Calculated properties

## amorphous SiO2 with 4.1 OH/nm², reaction C8H11O2Si* + H* → C6H6 + C2H6O2Si* at a full inhibitor layer of trimethoxy(phenyl)silane (bound by SiPh(OMe)3 + H* → SiC8H11O2* + CH4O; 2.1 per nm²), supercell area of 1.45 nm²
transition-state theory on HSE06-D3(BJ)//r²SCAN+rVV10 results
remark: r2SCAN+rVV10 missed its lab check on layers' densities and losses; one patch of a glass that a learned potential made; the slab has a lower form
Arrhenius activation energy E_a,f of the forward step, T = 250 °C: 1.92 eV
common logarithm of the forward-reaction rate coefficient in s⁻¹ at 250 °C: -6.0
decadic logarithm of the reverse reaction rate constant, k in s⁻¹, at 250 °C: -15.4
k_B T² d ln k_des/dT for the gaseous product at 250 °C: 0.40 eV
log10 of the first-order rate constant for desorption of the gaseous product in s⁻¹ at 250 °C: 11.1

## amorphous Al2O3 with 7.2 OH/nm², reaction C6H5S* + H* → PhSH at a full inhibitor layer of benzenethiol (bound by PhSH + OH* → C6H5S* + H2O; 2.7 per nm²), supercell area of 1.11 nm²
transition-state theory on optB88-vdW//r²SCAN+rVV10 results
remark: r2SCAN+rVV10 missed its lab check on layers' densities and losses; one patch of a glass that a learned potential made; the reference surface relaxed to a lower form; the slab has a lower form
Arrhenius activation energy E_a,f of the forward step, T = 250 °C: 0.13 eV
common logarithm of the forward-reaction rate coefficient in s⁻¹ at 250 °C: 11.9
decadic logarithm of the reverse reaction rate constant, k in s⁻¹, at 250 °C: 8.0

## amorphous HfO2 with 6.7 OH per nm², reaction CH3S* + H* → MeSH at a full inhibitor layer of methanethiol (bound by MeSH + OH* → CH3S* + H2O; 3.3 per nm²), 1.19 nm² cell
transition-state theory on ωB97M-V//r²SCAN+rVV10 results
remark: r2SCAN+rVV10 missed its lab check on layers' densities and losses; an unconfirmed saddle; one patch of a glass that a learned potential made; with estimated vibrations
Arrhenius activation energy E_a,f of the forward step, T = 250 °C: 0.97 eV
common logarithm of the forward-reaction rate coefficient in s⁻¹ at 250 °C: 4.2
decadic logarithm of the reverse reaction rate constant, k in s⁻¹, at 250 °C: 12.1

## clean Cu(111) surface, reaction C2H5O* → C2H4O + H* at a full inhibitor layer of ethanol (bound by EtOH → C2H5O* + ½ H2; 4.7 per nm²), supercell area of 1.48 nm²
transition-state theory on optB88-vdW//r²SCAN+rVV10 results
remark: r2SCAN+rVV10 missed its lab check on layers' densities and losses
Arrhenius activation energy E_a,f of the forward step, T = 250 °C: 0.89 eV
common logarithm of the forward-reaction rate coefficient in s⁻¹ at 250 °C: 5.3
decadic logarithm of the reverse reaction rate constant, k in s⁻¹, at 250 °C: 8.6
k_B T² d ln k_des/dT for the gaseous product at 250 °C: 0.29 eV
log10 of the first-order rate constant for desorption of the gaseous product in s⁻¹ at 250 °C: 12.9

## amorphous Si3N4 with 4.3 NH2 and 4.3 NH per nm², reaction C4H7O2* + H* → C3H8 + CO2* at a full inhibitor layer of butanoic acid (bound by nPrCOOH + NH2* → C4H7O2* + NH3; 4.3 per nm²), 1.16 nm² cell
transition-state theory on HSE06-D3(BJ)//r²SCAN+rVV10 results
remark: r2SCAN+rVV10 missed its lab check on layers' densities and losses; its edge-sharing tetrahedra may be unusually reactive; one patch of a glass that a learned potential made; the slab has a lower form
Arrhenius activation energy E_a,f of the forward step, T = 250 °C: 3.65 eV
common logarithm of the forward-reaction rate coefficient in s⁻¹ at 250 °C: -21.8
decadic logarithm of the reverse reaction rate constant, k in s⁻¹, at 250 °C: -21.5

## amorphous TiO2 with 4.1 OH per nm², reaction C5H13O3Si* + H* → C5H14O3Si at a full inhibitor layer of trimethoxy(propyl)silane (bound by Si(nPr)(OMe)3 + H* → SiC5H13O2* + CH4O; 2.0 per nm²), 1.46 nm² cell
transition-state theory on HSE06-D3(BJ)//r²SCAN+rVV10 results
remark: r2SCAN+rVV10 missed its lab check on layers' densities and losses; one patch of a glass that a learned potential made; with estimated vibrations
Arrhenius activation energy E_a,f of the forward step, T = 250 °C: 0.79 eV
common logarithm of the forward-reaction rate coefficient in s⁻¹ at 250 °C: 5.5
k_B T² d ln k_des/dT for the gaseous product at 250 °C: 1.85 eV
log10 of the first-order rate constant for desorption of the gaseous product in s⁻¹ at 250 °C: 2.4